Simulation summary

At the DFT (PBEsol) level, P3Se2S (#164) shows a density of 4.495 g/cm³, a mean distance to the nearest neighbour of 2.576 Å, a lattice constant a of 3.645 Å, a lattice constant c of 9.081 Å and a mean distance from the P site to its 6 nearest neighbours of 2.593 Å.
At the DFT (PBE) level, Be12Ti (I4/mmm) (+2.25% biaxial strain in the (100) plane, other dimensions held) shows a mean distance to the nearest neighbour of 2.195 Å, a shortest distance from Ti to its first shell of neighbours of 2.559 Å and a longest distance from Ti to its first shell of neighbours of 2.825 Å.
At the HSE06@PBE level, GeBi4Te7 (#164) (uniaxial strain ∥ [1-100]: -2.25%) shows a calculated band gap of 0.70 eV. As measured, unstrained GeBi4Te7 (P-3m1) has a band gap of 0.21 eV (electrical resistivity).
At the DFT (PBEsol) level, YPb2 (#191) shows a density of 9.697 g/cm³, a mean distance to the nearest neighbour of 3.217 Å, a lattice constant a of 5.380 Å, a lattice constant c of 3.439 Å and a mean distance from the Pb site to its 3 nearest neighbours of 3.106 Å.